{"formula": "CuScSeS", "sg": "C2/m, monoclinic", "xc": "r2SCAN+rVV10", "net spin moment [μB/atom]": 0.00}
{"formula": "Y₂Co₂Ge₂C", "sg": "C2/m, monoclinic", "xc": "r2SCAN", "volumetric mass density [g/cm³]": 6.70, "signed distance to the hull of all other phases (positive above) [meV/atom]": -28, "energy of cohesion [eV/atom]": 5.35, "electronic density of states at the Fermi level N(EF) [per eV per atom]": 0.48}
{"formula": "Ba₈Y₃BiSb₄O₂₄", "sg": "Pm3̄m, cubic", "xc": "r2SCAN+rVV10", "volume [Å3/atom]": 15.1}
{"formula": "Co₄Pd₅", "sg": "I4/mmm, tetragonal", "xc": "r2SCAN", "bulk modulus B0 [GPa]": 190}
{"formula": "ScNiCu", "sg": "Cmcm", "case": "(021) surface, no spin", "xc": "r2SCAN", "E_surf [J/m^2]": 1.68}
{"formula": "CaPdIn₅", "sg": "P4/mmm, tetragonal", "case": "(112) surface plane", "xc": "r2SCAN", "H₂S adsorption energy ΔE_ads in the molecular state from r2SCAN [eV]": -0.49}
{"formula": "Ca₂Rh₁₂Ge₇", "sg": "P6̄, hexagonal", "xc": "r2SCAN", "average energy of a set of vacancies [eV]": 1.33}
{"formula": "Y₄Pt₃Ga", "sg": "Pm, monoclinic", "case": "(101̄) surface plane", "xc": "r2SCAN", "E_surf [J/m^2]": 1.23}